Computed values

gas-phase oxidative addition Ru(chd)(CO)2 + SiH2Cl2 → Ru(SiH2Cl)(chd)Cl(CO)2, chd: 1,3-cyclohexadiene by ωB97X-D3(BJ) -> q(Ru) (Hirshfeld, reactant 1) 0.30 e, length of the reacting Si–Cl bond in the second reactant 2.04 angstrom, Mayer bond order of the second reactant's reacting silicon–chlorine bond 1.18, Hirshfeld atomic charge q(Si) in the second reactant 0.35 e
the aqueous cleavage of the Si-O bond of Si(NH2)3-OSiH3 (a cluster model of silicon oxynitride) by HF with H3O⁺, 3 further explicit waters, etchant at 1 mol/L, its parts already together, associative path by ωB97M-V/SMD//B3LYP-D4 (remark: this method missed its lab check) -> E<sub>el</sub>(reactant complex) − E<sub>el</sub>(separated reactants) -97.5 kJ mol⁻¹, E<sub>el</sub>(TS1) − E<sub>el</sub>(separated reactants) for Si–F bond formation with 2 H transfers -89.1 kJ mol⁻¹, electronic energy of adduct IM1 with respect to the separated reactants -139.5 kJ mol⁻¹, relative electronic energy of TS2 (2 H transfers, separated reactants as zero) -136.6 kJ mol⁻¹, relative electronic energy of the second intermediate (adduct, separated reactants set to zero) -198.4 kJ mol⁻¹, relative electronic energy of TS3 (Si–O bond forming, separated reactants = 0) -166.6 kJ mol⁻¹
amorphous InGaZnO4 of low density (4.75 g/cm³), O atom (bonded to 1 In, 1 Ga and 2 Zn; 3.59 Å from the defect) at an O vacancy (charge +2; the missing O was bonded to 2 In and 2 Zn; nearest metals Zn at 1.9 Å, Zn at 2.3 Å, In at 2.3 Å, In at 3.0 Å and Zn at 3.3 Å) by r2SCAN (remark: not checked against measurements; a learned potential made the glass; the structure isn't a minimum in HSE06; includes a lasting rearrangement of the glass; without the cell's charged background, about 0.2 eV higher per unit of positive charge; with the core hole its sign may differ) -> O 1s binding energy shift without final-state effects, relative to the O average in the defect-free film 0.07 eV, initial-state contribution to the O 1s binding energy shift, referenced to the same atom with no defect present -0.38 eV
the reaction cyclo[CH(SiCl3)CHCHCHCH]* → cyclo[CH(SiCl2)CHCHCHCH]* + Cl* on Si-terminated Mo3Si(110) by rev-vdW-DF2 (remark: not checked against measurements) -> reaction energy with each species adsorbed separately -1.55 eV
RhOCp adsorbed on Rh(211) by rev-vdW-DF2 (remark: this method missed its lab check; a bond is so stretched that an adsorbate may be little more than its pieces) -> E<sub>f</sub> (vs. Rh(s), CH<sub>4</sub>(g), H<sub>2</sub>O(g), H<sub>2</sub>(g)) 3.87 eV
non-crystalline SiO<sub>2</sub> with 4.1 surface OH groups per square nanometer, reaction O-H* + Ru(acac)3 → O-Ru(acac)2* + Hacac (Ru(acac)3 = tris(acetylacetonato)ruthenium) at a full inhibitor layer of acetic acid (bound by AcOH + OH* → C2H3O2* + H2O; 3.4 per nm²), less one molecule per cell,, 1.45 nm² cell by r2SCAN+rVV10 (remark: one patch of a glass that a learned potential made; the slab has a lower form) -> Bader partial charge on the reacting H atom in the transition-state structure 0.66 e, Bader partial charge on the reacting Ru atom in the transition-state structure 1.70 e
atomic H adsorbed on fluorinated bixbyite Y2O3(111), with 3.1 bridging F per nm², coverage 0.52 per nm² by r2SCAN+rVV10 -> total Bader charge summed over the adsorbate atoms, net of nuclear charge 0.56 e, change in vacuum level on adsorption 0.26 eV, modulus of the adsorbate's Hirshfeld-projected spin magnetic moment 0.01 μ_B
a-In-Zn-O (cation ratio In:Zn = 5:1), In atom (bonded to 6 O; 3.85 Å from the defect) at an O vacancy (charge +2; the missing O was bonded to 3 In and 1 Zn; nearest metals Zn at 2.5 Å, In at 2.6 Å, In at 2.7 Å, In at 2.7 Å and In at 3.0 Å) by r2SCAN (remark: not checked against measurements; a learned potential made the glass; without the cell's charged background, about 0.2 eV higher per unit of positive charge; with the core hole its sign may differ) -> In 1s binding energy shift without final-state effects, relative to the In average in the defect-free film 0.01 eV, initial-state contribution to the In 1s binding energy shift, referenced to the same atom with no defect present 0.14 eV
clean Ru(0001), RuO4 adsorbed on a full inhibitor layer of aniline (bound by aniline → C6H6N* + ½ H2; 1.9 per nm²), less one molecule per cell,, 1.57 nm² cell by optB88-vdW//r2SCAN+rVV10 (remark: not checked against measurements) -> ΔE<sub>ads</sub> for the molecularly adsorbed state (negative = stable) -4.22 eV
gas-phase dissociative electron attachment e⁻ + TiCl2(OMe)2 → TiCl(OMe)2⁻ + Cl by ωB97M-V//ωB97X-D3(BJ) (remark: not checked against measurements; a ground state's spin is unsure) -> E<sub>th</sub> (thermochemical, 0 K) 3.35 eV
combined attack of HF and H<sub>3</sub>O⁺ in water that cleaves the Zr–N bond of the oxidized zirconium nitride surface model Zr(OH)<sub>3</sub>-NH<sub>2</sub>, 3 further explicit waters, etchant at 1 mol/L, its parts already together, a path on which the metal first binds the new group by PBE0-D3(BJ)/SMD//B3LYP-D4 (remark: this method missed its lab check; includes the metal's uptake of water; the metal may hold too few waters) -> relative Gibbs energy of the pre-reactive complex (25 °C, separated reactants as zero) -140.5 kJ mol⁻¹, Gibbs free energy of the first transition state (Zr-F bond formation) relative to the separated reactants at 25 °C -92.2 kJ mol⁻¹, Gibbs free energy of the intermediate (bond intact, new non-water ligand on the metal) relative to the separated reactants at 25 °C -163.3 kJ mol⁻¹, G<sub>rel</sub>(TS2) at 25 °C (Zr–N bond rupture, isolated reactants = 0) -118.9 kJ mol⁻¹, Gibbs energy ΔG of the post-reactive complex relative to the reactants at infinite separation (25 °C) -173.1 kJ mol⁻¹
[In(H<sub>2</sub>O)<sub>6</sub>]³⁺ + CH<sub>2</sub>N<sub>5</sub>⁻ ⇌ [In(CH<sub>3</sub>N<sub>5</sub>)(OH)(H<sub>2</sub>O)<sub>4</sub>]²⁺ + H<sub>2</sub>O in water, ligand, in any protonation state: 5-aminotetrazolate by LC-ωPBE-D3(BJ)/SMD//B3LYP-D4 with no outer waters (remark: the same calculation in ωB97M-V/SMD missed its lab check; the method's mean absolute error on like measurements is 8.8 log units) -> log10 of the complex formation constant at 25 °C 13.8
β-Si<sub>3</sub>N<sub>4</sub>, point defect Mn<sub>Si</sub>, net spin 3 μB at charge 0 and 4 μB at charge -1 by HISS (remark: such values missed their lab check) -> Franck–Condon energy E<sub>FC</sub> in final charge state 0, from the ground-state geometry of initial charge state -1 0.85 eV, S (q = 0, from the q = -1 geometry) 12, effective phonon energy ħΩ in charge state 0, along the 0/-1 configuration coordinate 64 meV, Franck–Condon energy E<sub>FC</sub> in final charge state -1, from the ground-state geometry of initial charge state 0 0.93 eV, S (q = -1, from the q = 0 geometry) 13, effective phonon energy ħΩ in charge state -1, along the 0/-1 configuration coordinate 65 meV
two-atom system of uncharged Be and Ba in free space, lowest electronic state found, spin-unrestricted by scalar-relativistic LDA (remark: unlike r2SCAN's) -> net number of unpaired electrons at 0.3 Å 0.00, net number of unpaired electrons at 0.6 Å 2
Fe_Pt defect in a free-standing 1T-PtSe<sub>2</sub> monolayer by HSE06 -> highest thermodynamically stable charge state 0.00 e, stable charge state, min. -1 e
wurtzite ZnO(0001) hydroxylated with 5.6 bridging OH per nm², after substitution of 0.9 OH per nm² by F, reaction OH(surface) + HF(g) → F(surface) + H2O(g), 1.08 nm² cell by HSE06//r2SCAN+rVV10 (remark: not checked against measurements; the polar slab has an unscreened field) -> cumulative average reaction energy up to this coverage, starting from zero -0.46 eV